DFT results

Q: What does DFT-r2SCAN give for Ag1 Cu1 Sn1(001) [I4/mmm] (6.3 Å film) (remark: doubtful)?
A: The vacuum work function is 4.11 eV.

Task: estimate the DFT-PBE result for a (001) surface slab of Ge1 Si1 W1 (about 12 Å thick ({101} on the underlying tetragonal axes)).
Answer: vacuum work function 4.67 eV

Task: estimate the DFT-PBE result for a neutral silicon vacancy defect (Vac_Si) (site 2 of 2) in Ge1 N8 Si5 [I-4] (28-atom cell).
Answer: mean outward relaxation of the nearest neighbours around the defect 0.196 Å and maximum displacement of a host atom from its unrelaxed position 0.232 Å

Task: estimate the DFT-PBEsol result for Au2 Ti1(100) [I4/mmm] (3.4 Å film).
Answer: average nearest-neighbor distance 2.588 Å, film thickness measured between the outermost atomic centers 1.847 Å and minimum atomic pair distance r_min 2.588 Å

Task: estimate the DFT (LDA) result for Au substituting for Ag (next to 12 Ag) in LiAg7 [Fm-3m] (1 in 28).
Answer: lattice parameter a 7.962 Å, mean dopant-site bond length (CN = 12) 2.821 Å and change in average atomic volume 0.162 %

Q: What does GFN1-xTB (tight binding) give for a neutral silicon antisite on the germanium site (Si_Ge) in Ge1 N4 Si2 [Imma] (28-atom cell)?
A: The theoretical largest spacing between adjacent energy levels near the Fermi level is 1.737 eV and the theoretical energy gap between occupied and unoccupied states is 1.737 eV.

Q: What does PBE+D3 give for a bismuth-on-tin substitution (Bi_Sn) in Ge4 Si1 Sn1 [P1] (1 in 6) (remark: doubtful: it includes the strain energy of another functional's geometry)?
A: The substitutional energy is 0.59 eV.

Task: estimate the DFT-PBE result for a silicon-on-arsenic substitution (Si_As) (site 3 of 3) in As3 Ga6 N1 P1 Sb1 [P1] (1 in 12).
Answer: N(E) within ~0.4 eV of EF 0.102 states/eV per atom

Task: estimate the AM05 result for Cu1 Ni1(001) [C2/m] (16.8 Å film).
Answer: vacuum work function 4.53 eV

Q: What does WC give for Al2 Cu3 [C2/m]?
A: The N(E) within ~0.2 eV of EF is 0.200 states/eV per atom.

Task: estimate the DFT-r2SCAN result for a neutral scandium vacancy defect (Vac_Sc) (site 2 of 2) in La1 N4 Sc3 [Cmmm] (32-atom cell, from the pure elements) (remark: doubtful: it includes the strain energy of another functional's geometry).
Answer: formation energy E_f 10.05 eV

Q: What does revPBE give for a neutral Sr vacancy in cubic SrTiO3 [Pm-3m] (40-atom cell, from the pure elements) (remark: doubtful: it includes the strain energy of another functional's geometry)?
A: The formation energy E_f is 8.28 eV.

Q: What does r2SCAN+rVV10 give for Ge1 Si5 [P3m1]?
A: The theoretical largest spacing between adjacent energy levels near the Fermi level is 0.736 eV and the theoretical energy gap between occupied and unoccupied states is 0.736 eV.

Task: estimate the SevenNet-l3i5 (machine-learned potential) result for As2 In3 Sb1 [F222].
Answer: volume per atom 31.9 Å3/atom

Q: What does DFT-PBE give for Ge2 Pt1 Zr1(100) [Pmn2_1] (8.2 Å film)?
A: The average nearest-neighbor distance is 2.616 Å, the film thickness measured between the outermost atomic centers is 6.582 Å and the minimum atomic pair distance r_min is 2.492 Å.

Task: estimate the PET-OMAD-S (machine-learned potential) result for pyrite-type magnesium fluoride(001) (10.0 Å film).
Answer: surface energy 0.86 J/m²

Task: estimate the DFT-PBE result for orthorhombic nickel germanide(010) (3.5 Å film).
Answer: average nearest-neighbor distance 2.390 Å, film thickness measured between the outermost atomic centers 2.670 Å and minimum atomic pair distance r_min 2.390 Å

Task: estimate the DFT-PBEsol result for wurtzite gallium phosphide(11-20) [P6_3mc] (7.8 Å film).
Answer: ionization potential 5.59 eV
Experimentally, GaP (F-43m) has an ionisation energy of 6 eV (approximate).

Task: estimate the optB88-vdW+U result for a copper-on-zinc substitution (Cu_Zn) (site 2 of 2) in Mg1 O2 Zn1 [P3m1] (1 in 8).
Answer: net μ_spin per cell 0.999 Bohr magnetons and maximum local spin moment 0.549 Bohr magnetons

Task: estimate the DFT (LDA) result for the (100) surface of FeCoNi [C2/m] (17.8 Å film).
Answer: theoretical VBM–CBM gap 0.00 eV

Q: What does DFT-PBEsol give for a (11-20) film of HfB2 (about 8 Å thick, with Mg for the outermost Hf)?
A: The vacuum work function is 4.50 eV.

Task: estimate the DFT-PBE result for HfTiO4 (hafnium titanate) [Pc].
Answer: volume per atom 10.9 Å3/atom

Q: What does WC give for CuAl2-type AgIn2(101) (11.2 Å film) (remark: doubtful: it includes the strain energy of another functional's geometry)?
A: The surface energy is 0.68 J/m².

Q: What does SevenNet-l3i5 (machine-learned potential) give for Al1 Mo3 [Immm]?
A: The bulk modulus K is 215 GPa.